1. In8AlGaP2As8 [Pm]: DFT-PBE mixing enthalpy with respect to R3m In4AlPAs4 and R3m In4GaPAs4 0.474 meV atom⁻¹